First-principles data

Cu5Na2O14Si4 in P-1 | HSE | calculated VBM–CBM gap 4.04 eV
N3SnY4 in P63/mmc | HSE | calculated VBM–CBM gap 0.00 eV